First-principles data

Q: What does HSE06 with spin-orbit coupling where it matters, over all directions give for CuAl3As2Te2 (P-4m2)?
A: The CBM effective mass is 0.41 m0.